Simulation summary

Hf₂STe₃ (space group Pm), Sb-for-Te substitution (site 2 of 3), 1 in every 12 substituted | rVV10 | ΔE_sub: 1.39 eV
pyrochlore indium disilicate, H-for-O substitution (4-fold site), 1 in every 28 substituted | r2SCAN+D3(BJ) | ΔE_sub: 5.96 eV
Zn₄HgMg₃Te₈ (space group P3m1), Cu-for-Zn substitution (site 1 of 4), 1 in every 12 substituted | optPBE-vdW (remark: doubtful: it includes the strain energy of another functional's geometry) | ΔE_sub: 1.29 eV
Mn₃Ni₂O₈ (space group C2/m), Sb-for-Ni substitution, 1 in every 8 substituted | N12 (remark: doubtful: it includes the strain energy of another functional's geometry) | ΔE_sub: 0.08 eV
CaV2O5 (space group Pmmn), Fe substituting for V, 1 in 8 | DFT (r2SCAN) (remark: not the ground state) | ΔE_sub: 3.36 eV
lanthanum aluminum germanide (LaAlGe) (space group P6₃/mmc), Si-for-Al substitution, 1 in every 12 substituted | r2SCAN-L (remark: doubtful: it includes the strain energy of another functional's geometry) | ΔE_sub: 0.57 eV
tin disulfide (SnS₂) (space group R3̄m), Mg-for-Sn substitution (site 1 of 2), 1 in every 12 substituted | DFT (r2SCAN) (remark: doubtful: it includes the strain energy of another functional's geometry) | ΔE_sub: 0.94 eV
Mn₅CuS₈ (space group I4̄m2), Ge-for-Mn substitution (4-fold site), 1 in every 10 substituted | optB88-vdW (remark: doubtful: it includes the strain energy of another functional's geometry) | ΔE_sub: 1.29 eV
Ti₅Zr₃N₈ (space group F222), P-for-N substitution (site 2 of 5), 1 in every 16 substituted | DFT (LDA) (remark: doubtful: it includes the strain energy of another functional's geometry) | ΔE_sub: 4.32 eV
InZr₄MgC₂ (space group P6̄m2), Sn-for-In substitution, 1 in every 4 substituted | SevenNet-0 (machine-learned potential) | ΔE_sub: -0.29 eV
Al₉CoMoNb (space group P312), Ag-for-Al substitution (site 3 of 4), 1 in every 27 substituted | hybrid DFT (HSE06) | ΔE_sub: 1.43 eV
magnesium germanium phosphide (MgGeP₂) (space group I4̄2d), In-for-Mg substitution, 1 in every 10 substituted | DFT (PBEsol) | ΔE_sub: 1.51 eV